Simulation summary

When a neutral O interstitial in Ti6Sn2O [P-3m1] (27-atom cell) is calculated with r2SCAN, the max. displacement of host atoms is 0.292 Å.
We ran LDA on gold on the gallium site (AuGa) (site 1 of 3) in Ga7Te10 [No. 155] (1 in 14) (remark: doubtful) and found that its net spin magnetisation per cell is 0.000 μB.
We ran PBEsol+U on Lu substituting for Ca in scheelite-type CaMoO4 [I41/a] (25% Lu) and found that its net spin magnetisation per cell is 1 μB and its maximum site-projected spin moment is 0.532 μB.
When CrAsTe [No. 29] is calculated with SCAN+rVV10, the maximum site-projected spin moment is 3.201 μB.